First-principles data

Formula; System; Method; Remark; Average polar displacement of Nb along a [angstrom]; Site-averaged Nb polar displacement δb [angstrom]; Mean polar off-centring of niobium along the c axis [angstrom]
KNbO3 (perovskite); epitaxial (001) film, in-plane biaxial strain of +2%, orthorhombic Amm2, pseudocubic a ≤ b; GGA-PBEsol; not checked against measurements; 0.161; 0.161; 0.000